DFT results

Crystal & Symmetry & Case & Functional & Remark & Result \\
\hline
CdSiN₂ & I4̄2d, No. 122 & +2.4% (001) biaxial strain & SOGGA & - & lowest Γ-point phonon frequency excluding acoustic modes (imaginary reported as negative) 119.2 cm^-1; mean clamped-ion dielectric constant 5.959; n_∞ (orientational average) 2.441; linear birefringence (e-ray index minus o-ray index) -0.068 \\
Zr₄Ti₄SiGe₃ & I4mm, No. 107 & - & DFT-r2SCAN & - & lowest Γ-point phonon frequency excluding acoustic modes (imaginary reported as negative) 122.6 cm^-1 \\
Ru₂NiAl₃ & P3̄m1, No. 164 & +4.5% (0001) biaxial strain & DFT-r2SCAN & - & lowest Γ-point phonon frequency excluding acoustic modes (imaginary reported as negative) 160.0 cm^-1 \\
C49 ZrSi₂ & - & +3% [100] uniaxial strain, lateral dimensions fixed & PET-OMat-S (machine-learned potential) & - & lowest Γ-point phonon frequency excluding acoustic modes (imaginary reported as negative) 132.8 cm^-1 \\
Cs₃Rb₂CuSb₂ & R3̄m, No. 166 & - & DFT-r2SCAN & - & lowest Γ-point phonon frequency excluding acoustic modes (imaginary reported as negative) 32.42 cm^-1; mean clamped-ion dielectric constant 6.066; n_∞ (orientational average) 2.463 \\
KLiMgO2 & C2/m & - & DFT-PBEsol & - & lowest Γ-point phonon frequency excluding acoustic modes (imaginary reported as negative) 63.40 cm^-1 \\
LaHfBiO₆ & P312, No. 149 & - & DFT-r2SCAN & - & lowest Γ-point phonon frequency excluding acoustic modes (imaginary reported as negative) 76.36 cm^-1 \\
spinel CdIn₂O₄ & - & -1.2% (111) biaxial strain & DFT-HSE06 & - & lowest Γ-point phonon frequency excluding acoustic modes (imaginary reported as negative) 84.75 cm^-1 \\
Lu₂PdAg & P4/mmm, No. 123 & +1.5% uniaxial deformation along [110] & DFT-PBEsol & - & lowest Γ-point phonon frequency excluding acoustic modes (imaginary reported as negative) 66.05 cm^-1 \\
RbInPH & P6₃mc, No. 186 & - & PET-OMAD-S+D3(BJ) (machine-learned potential) & - & lowest Γ-point phonon frequency excluding acoustic modes (imaginary reported as negative) 51.59 cm^-1 \\
Ac₄N₂Se₃ & C2/m, No. 12 & - & DFT-PBEsol & - & lowest Γ-point phonon frequency excluding acoustic modes (imaginary reported as negative) 53.88 cm^-1 \\
TiSi3C4 & R3m & - & DFT-r2SCAN & - & lowest Γ-point phonon frequency excluding acoustic modes (imaginary reported as negative) 118.1 cm^-1 \\
Ba4PoTe3 & Pm-3m & +2.4% biaxial strain in the (001) plane, other dimensions held & DFT-PBEsol & - & lowest Γ-point phonon frequency excluding acoustic modes (imaginary reported as negative) 36.29 cm^-1; mean clamped-ion dielectric constant 6.254; n_∞ (orientational average) 2.501 \\
La₂Fe₂Al₂C & C2/m, No. 12 & +0.8% (001) biaxial strain & DFT-r2SCAN & - & lowest Γ-point phonon frequency excluding acoustic modes (imaginary reported as negative) 101.1 cm^-1 \\
RbKPtH₂ & R3m, No. 160 & - & DFT-PBEsol & - & lowest Γ-point phonon frequency excluding acoustic modes (imaginary reported as negative) 73.64 cm^-1; mean clamped-ion dielectric constant 3.379; n_∞ (orientational average) 1.838; linear birefringence (e-ray index minus o-ray index) -0.085 \\
FrNa₂AsS₄ & I4̄2m, No. 121 & (100) in-plane biaxial strain of +2.25%, no out-of-plane cell relaxation & DFT-r2SCAN & - & lowest Γ-point phonon frequency excluding acoustic modes (imaginary reported as negative) 44.08 cm^-1; mean clamped-ion dielectric constant 3.469; n_∞ (orientational average) 1.863 \\
YVS₄ & I4₁/a, No. 88 & - & PET-OMAD-S (machine-learned potential) & - & lowest Γ-point phonon frequency excluding acoustic modes (imaginary reported as negative) 60.62 cm^-1 \\
SrAgSi₃ & I4mm, No. 107 & +1.2% (110) biaxial strain & DFT-HSE06 & - & lowest Γ-point phonon frequency excluding acoustic modes (imaginary reported as negative) 95.13 cm^-1 \\
BaThF₆ & Fm3̄m, No. 225 & - & r2SCAN+D3(BJ) & - & lowest Γ-point phonon frequency excluding acoustic modes (imaginary reported as negative) 19.09 cm^-1; mean clamped-ion dielectric constant 1.793; n_∞ (orientational average) 1.339; linear birefringence (e-ray index minus o-ray index) 0.000 \\
SrAl₂C₂ & P3̄m1, No. 164 & - & DFT-PBEsol & - & lowest Γ-point phonon frequency excluding acoustic modes (imaginary reported as negative) 143.6 cm^-1; mean clamped-ion dielectric constant 10.28; n_∞ (orientational average) 3.206 \\
TaWV2P4 & Fmm2 & - & PET-OMat-S (machine-learned potential) & - & lowest Γ-point phonon frequency excluding acoustic modes (imaginary reported as negative) 134.3 cm^-1 \\
Fe₂RuZn₃ & P4/mmm, No. 123 & - & SevenNet-l3i5 (machine-learned potential) & doubtful: it relaxed to a cell whose proportions differ from the given one's by over 8% & lowest Γ-point phonon frequency excluding acoustic modes (imaginary reported as negative) 95.46 cm^-1 \\
CaIr3B & Pm-3m & - & DFT-PBEsol & - & lowest Γ-point phonon frequency excluding acoustic modes (imaginary reported as negative) 67.50 cm^-1 \\
LuH2Br & R-3m & - & rVV10 & - & lowest Γ-point phonon frequency excluding acoustic modes (imaginary reported as negative) 44.44 cm^-1 \\